BEEF-vdW run on MgLa2Au3Ga4 [#115], neutral Mg self-interstitial (Mg(i)), 30-atom cell finished: electronic DOS in a window of about ±0.4 eV centered on the Fermi energy = 0.460 states/eV per atom
DFT-PBEsol run on Ni3PdSi4 [#107] finished: electronic DOS in a window of about ±0.4 eV centered on the Fermi energy = 0.297 states/eV per atom, highest Γ-point phonon frequency of the simulation cell = 413.8 cm-1
DFT-HSE06 run on (110) NbW surface [#129], 11.2 Å film (remark: doubtful: it includes the strain energy of another functional's geometry) finished: surface formation energy = 3.72 J/m^2
DFT-r2SCAN run on (100) NbFeNiGa surface [#119], 5.8 Å film finished: electronic DOS in a window of about ±0.2 eV centered on the Fermi energy = 0.928 states/eV per atom